DFT results

AgSc3Mg4(110) surface [P4/mmm], 4.9 Å thick film
functional: PBEsol
electronic density of states near the Fermi level (within about 0.2 eV): 1.384 states/eV per atom

Sn2In3Au4Sb [P3m1], neutral tin vacancy (4-fold site), 30-site supercell, all Δμ = 0 relative to the elemental phases
functional: MS-B86bl
remark: doubtful: it includes the strain energy of another functional's geometry
E_form: 0.90 eV

ordered Sn0.4Ge0.6Se0.2Te0.8(100) surface [Imm2], 6.3 Å thick film
functional: HSE06
calculated min. direct gap: 0.311 eV

FeLiCsS2 [Cmme]
functional: N12
maximum site-projected spin moment: 3.188 μ_B

Sn4Ru4Sr3 [I-42m], neutral tin vacancy, 33-atom supercell
functional: r2SCAN
mean radial shift ⟨Δr⟩ of the defect's first neighbours (negative if inward): -0.006 Å
largest atomic shift in the host crystal: 0.294 Å

ordered Sn0.1Ge0.3Si0.6 [Imm2], neutral germanium vacancy (site 3 of 3), 30-site supercell, all Δμ = 0 relative to the elemental phases
functional: vdW-DF2
remark: doubtful: it includes the strain energy of another functional's geometry
E_form: -0.17 eV

CuTi4Si4(010) surface [C2/m], 5.4 Å thick film
functional: SG4
electronic density of states near the Fermi level (within about 0.2 eV): 1.054 states/eV per atom

PdPt(11-20) surface [P-6m2], 9.5 Å thick film
functional: r²SCAN+SOC
remark: doubtful
electronic density of states near the Fermi level (within about 0.2 eV): 1.732 states/eV per atom

Ni2Ru3Mo(010) surface [Amm2], 8.0 Å thick film
functional: r2SCAN
E_vac − EF: 4.30 eV

ordered GaP0.2As0.6Sb0.2 [Imm2]
functional: SevenNet-0 (machine-learned potential)
lowest optical phonon frequency at Γ (imaginary shown as negative): 45.15 cm^-1

Bi4ZnRh [P4/mmm]
functional: HSE06
calculated bandgap energy: 0.00 eV

Sc8Te3S5Se2 [P1]
functional: MACE-MPA-0 (machine-learned potential)
polycrystalline transverse sound velocity: 2.917 km s⁻¹
ΘD (elastic): 340.9 K

NiFeCaAs2(100) surface [I-4m2], 7.9 Å thick film
functional: HSE06
remark: not the ground state; doubtful: it includes the strain energy of another functional's geometry
E_surf: 0.88 J/m^2

chalcopyrite magnesium germanium arsenide, substitutional boron on the germanium site, 1 out of 8
functional: PBEsol+U
calculated largest gap near EF: 0.806 eV
calculated energy of the lowest unoccupied state relative to the highest occupied state: 0.000 eV

SnLa(001) surface [Cmcm], 6.6 Å thick film
functional: TM
E_vac − EF: 3.09 eV

Sc4SbAs3O12 [R3m]
functional: r2SCAN
orientationally averaged effective hole mass (harmonic average): 1.840 m0
mixing enthalpy with respect to R3m ScAsO3 and R3m ScSbO3: 2.481 meV/atom